[HSE06 hybrid DFT] Tl2BrCl (#109): calculated bandgap energy = 2.81 eV
[r²SCAN+rVV10] K3Cu8Se8 (P4/mmm): calculated bandgap energy = 0.00 eV
[HSE06 hybrid DFT] Tl3(SeO4)F (P-43m): calculated bandgap energy = 3.68 eV
[HSE06 hybrid DFT] cesium silver arsenide Cs2AgAs (#63): calculated bandgap energy = 1.66 eV
[r2SCAN meta-GGA] ZnNi(CN)2 (#15): calculated bandgap energy = 0.91 eV
[r²SCAN+U] lithium manganese vanadium chloride LiMnVCl6 (#34): calculated bandgap energy = 1.41 eV
[DFT (PBE)] niobium osmium boride NbOsB (#62): calculated bandgap energy = 0.00 eV
[GW (G0W0 from r²SCAN)] rock salt aluminum nitride: calculated bandgap energy = 6.89 eV; vs experiment: AlN (wurtzite, P63mc): band gap = 6.2 eV (300 K, direct)
[HSE06 hybrid DFT] Li2TaN2F (#59): calculated bandgap energy = 2.76 eV
[r²SCAN+rVV10] CsBeSbSe3 (#36): calculated bandgap energy = 0.88 eV
[HSE06 hybrid DFT] 2H-MoTe2 (P63/mmc): calculated bandgap energy = 1.13 eV; vs experiment: band gap = 1.0 eV (single crystal, resistivity versus temperature)
[GW (G0W0 from r²SCAN)] GeSi2O6 (#5): calculated bandgap energy = 8.54 eV
[r2SCAN meta-GGA] chromium(II) fluoride (#136): calculated bandgap energy = 1.36 eV
[DFT (PBE)] CrN (Pm-3m): calculated bandgap energy = 0.00 eV
[HSE06 hybrid DFT] Lu3SeI7 (#156): calculated bandgap energy = 3.41 eV
[B3LYP] cesium hafnium oxide Cs2HfO3 (#63): calculated bandgap energy = 5.55 eV